Simulation summary

At the ωB97M-V/SMD//B3LYP-D4 level, the second transition state in the aqueous cleavage of the Ga-O bond of Ga(OH)2(H2O)-OSn(OH)3 (a cluster model of an oxide of In, Ga, Zn or Sn, such as IGZO or ITO) by HF with H3O⁺ (3 further explicit waters, etchant at 1 mol/L, its parts already together, a path on which the metal first binds the new group; at this point: Ga-O breaks and H transfer) shows a Wiberg bond order between the central Ga and the leaving O of 0.08, a net atomic charge of the gallium centre from intrinsic atomic orbitals of 1.40 e and an IAO partial charge of the leaving oxygen atom of -0.86 e.